First-principles data

DFT (LDA) predicts that InBr in Cmcm (under biaxial strain of -4.5% in the (010) plane, other dimensions fixed) has an E_strain of 27.73 meV atom⁻¹ and an average in-plane normal stress (+ tensile, − compressive) of -3.830 GPa. hybrid DFT (HSE06) gives CePt4In in F-43m (under biaxial strain of -1% in the (001) plane) an E_strain of 2.923 meV atom⁻¹ and an average in-plane normal stress (+ tensile, − compressive) of -2.603 GPa. PET-OMat-S (machine-learned potential) gives B5AlP5As in P3m1 (+3% uniaxial strain along [11-20]) an E_strain of 8.912 meV atom⁻¹ and a stress along the uniaxial loading direction (positive for tension) of 7.022 GPa. MACE-MPA-0 (machine-learned potential) gives L12 CoPt3 (-1.5% axial strain in the [110] direction) an E_strain of 3.025 meV atom⁻¹ and a stress along the uniaxial loading direction (positive for tension) of -4.554 GPa. MACE-MPA-0 (machine-learned potential) predicts that CaEu2Al6Ge6 in P-31m (-4.5% biaxial strain in the (0001) plane, other dimensions held) has an E_strain of 43.00 meV atom⁻¹ and an average in-plane normal stress (+ tensile, − compressive) of -7.799 GPa. PET-OMAD-S (machine-learned potential) predicts that chalcopyrite CuBS2 (under biaxial strain of -1.6% in the (100) plane) has an E_strain of 3.823 meV atom⁻¹ and an average in-plane normal stress (+ tensile, − compressive) of -2.826 GPa. DFT (PBEsol) gives CuNbO3 in P21/c (under biaxial strain of +1.6% in the (100) plane) an E_strain of 2.291 meV atom⁻¹ and an average in-plane normal stress (+ tensile, − compressive) of 1.986 GPa. PET-OMat-S+D3(BJ) (machine-learned potential) gives SrCaZnP2 in Cmc21 (under biaxial strain of -2% in the (001) plane) an E_strain of 6.932 meV atom⁻¹ and an average in-plane normal stress (+ tensile, − compressive) of -2.468 GPa. DFT (r2SCAN) gives 2H-CuAlO2 in P63/mmc (+2.4% uniaxial strain along [11-20], other dimensions held) an E_strain of 5.129 meV atom⁻¹ and a stress along the uniaxial loading direction (positive for tension) of 7.104 GPa. MACE-MPA-0+D3(BJ) (machine-learned potential) gives C6H6N2O4S in Cc (sheared by +2.25% between the [001] and [010] axes) (remark: doubtful: it relaxed to a cell whose proportions differ from the given one's by over 8%) an E_strain of 0.075 meV atom⁻¹ and a shear stress of 0.090 GPa. DFT (PBEsol) predicts that ordered Cd0.2Hg0.8Se0.6S0.2Te0.2 in C2221 (under biaxial strain of -2% in the (010) plane) has an E_strain of 3.138 meV atom⁻¹ and an average in-plane normal stress (+ tensile, − compressive) of -0.873 GPa. PET-OMAD-S (machine-learned potential) gives In3Ga4P6As in R3m (under biaxial strain of +3% in the (0001) plane, other dimensions fixed) an E_strain of 19.63 meV atom⁻¹ and an average in-plane normal stress (+ tensile, − compressive) of 4.345 GPa. SevenNet-l3i5 (machine-learned potential) predicts that V2OF5 in C2 (-2.4% biaxial strain in the (001) plane) has an E_strain of 1.397 meV atom⁻¹ and an average in-plane normal stress (+ tensile, − compressive) of -0.693 GPa. PET-MAD-S 1.6 (machine-learned potential) predicts that NbIr in P4/mmm (under biaxial strain of -0.8% in the (100) plane) has an E_strain of 2.222 meV atom⁻¹ and an average in-plane normal stress (+ tensile, − compressive) of -2.842 GPa. DFT (PBEsol) predicts that n = 3 Ruddlesden–Popper Sr4Ti3O10 (sheared by +3% between the [110] and [001] axes) has an E_strain of 3.034 meV atom⁻¹ and a shear stress of 2.589 GPa. DFT (r2SCAN) gives CaPt2GaPb in P4/nmm (under biaxial strain of -2.4% in the (001) plane) (remark: doubtful) an E_strain of 5.668 meV atom⁻¹.